Simulation summary

- VRh8(110) (I4/mmm), 11.3 Å film: HSEsol workfunction 4.9 eV
- Mg6CuGaO8 (P4/mmm): r2SCAN meta-GGA cell length a 4.205 angstrom, unit cell dimension c 8.562 angstrom